Computed values

With BEEF-vdW, we obtain for Ca substituting for Ag in L12 Pt3Ag [Pm-3m] (1 in 8) (remark: doubtful: it includes the strain energy of another functional's geometry) an energy of substitution of -2.2 eV.

Calculations on Cs substituting for Rb in RbLiTe [P4/nmm] (1 in 16) with r2SCAN+D3(BJ) yield an energy of substitution of 0.0 eV.

With r2SCAN+SOC, we obtain for Se_S in a sheet of NbS2 (substituted fraction x = 1/24) (remark: doubtful: it includes the strain energy of another functional's geometry) an energy of substitution of -0.1 eV.

With WC, we obtain for vanadium substituting for tin in ordered chalcopyrite P2SnZn (substituted fraction x = 1/8) (remark: doubtful: it includes the strain energy of another functional's geometry) an energy of substitution of 0.6 eV.

Calculations on As_Se in Fe3MnSe4 [No. 111] (substituted fraction x = 1/16) with GAM (remark: doubtful: it includes the strain energy of another functional's geometry) yield an energy of substitution of 1.2 eV.

Calculations on Sn substituting for P in BSi2P [I-42d] (1 in 16) with vdW-DF-cx (remark: doubtful: it includes the strain energy of another functional's geometry) yield an energy of substitution of 2.7 eV.

Calculations on Si substituting for Al in Zr2InAl [P4/mmm] (1 in 8) with r2SCAN meta-GGA yield an energy of substitution of -0.2 eV.

Calculations on As_P in BaP2V2 [No. 139] (substituted fraction x = 1/10) with r2SCAN meta-GGA yield an energy of substitution of 0.4 eV.

Calculations on Sb_Ti in Cu2Rb2S4Ti [No. 132] (substituted fraction x = 1/4) with r2SCAN+rVV10 yield an energy of substitution of 6.1 eV.

With PET-MAD-S 1.6 (machine-learned potential), we obtain for Al_Cu in Au3Cu [No. 221] (substituted fraction x = 1/8) an energy of substitution of -0.7 eV.

Calculations on Cd substituting for Hf (6-fold site) in Hf3Si2 [P4/mbm] (1 in 18) with GGA-PBEsol yield an energy of substitution of 3.0 eV.

Calculations on Si substituting for Ge in Mn2CoGe [F-43m] (1 in 8) with SevenNet-l3i5 (machine-learned potential) yield an energy of substitution of -0.8 eV.